Computed values

alpha-quartz GeO₂ (P3₁21), F-F pair (FO–FO), charge -1, spin 1/2, about C1 symmetry, nucleus: F with 1 Ge at 1.73 Å, part of the defect, 2.58 Å from the atom with the most spin by HSE (remark: this charge is never the stable one; in a test radical the isotropic part was over 25% off the all-electron value) => isotropic ¹⁹F hyperfine coupling a 351 MHz, axial ¹⁹F hyperfine coupling b (A∥ = a + 2b) 30.4 MHz
corundum (Al₂O₃), F-Ca pair (FO–CaAl), charge -1, spin 1/2, about C1 symmetry, nucleus: F with 1 Al at 1.72 Å and 1 Ca at 2.09 Å, part of the defect, 2.66 Å from the atom with the most spin by PBEsol on HSE06 geometries (remark: this charge is never the stable one; in a test radical the isotropic part was over 25% off the all-electron value) => isotropic ¹⁹F hyperfine coupling a 888 MHz, axial ¹⁹F hyperfine coupling b (A∥ = a + 2b) 112 MHz
monoclinic O₂Zr, Sr-F pair (SrZr–FO), charge 0, spin 1/2, on the O site with 3 Zr at a mean 2.09 Å, about C1 symmetry, nucleus: F with 2 Zr at 2.09 to 2.23 Å and 1 Sr at 2.30 Å, part of the defect, 3.1 Å from the atom with the most spin by r2SCAN on HSE06 geometries (remark: this charge is never the stable one; in a test radical the isotropic part was over 25% off the all-electron value) => isotropic ¹⁹F hyperfine coupling a -1.24 MHz, axial ¹⁹F hyperfine coupling b (A∥ = a + 2b) 1.66 MHz
ordered Hf₀.₅Zr₀.₅O₂ (Pc), F-Al pair (FO–AlZr), polar orthorhombic phase, Hf and Zr in alternate (001) planes, charge +1, spin 1/2, on the O site with 2 Hf and 1 Zr at a mean 2.11 Å, about C1 symmetry, nucleus: F with 2 Hf at 2.11 to 2.26 Å and 1 Al at 2.29 Å, part of the defect, 2.92 Å from the atom with the most spin by DD-PBE0 on HSE06 geometries (remark: a lower, rearranged state exists) => isotropic ¹⁹F hyperfine coupling a -8.03 MHz, axial ¹⁹F hyperfine coupling b (A∥ = a + 2b) 1.84 MHz, net spin on the atom (in its Voronoi cell) -0.001 electrons
4H-SiC (P63mc), F on C's site next to vanadium (V, which isn't a vacancy) on Si's site, 4H polytype, charge -1, spin 3/2, on the hexagonal site of Si and the quasi-cubic site of C, about Cs symmetry, nucleus: F with 1 Si at 1.62 Å and 1 V at 1.97 Å, part of the defect, 1.97 Å from the atom with the most spin by DD-PBE0 on HSE06 geometries => isotropic ¹⁹F hyperfine coupling a 10.4 MHz, axial ¹⁹F hyperfine coupling b (A∥ = a + 2b) 21.8 MHz, net spin on the atom (in its Voronoi cell) 0.073 electrons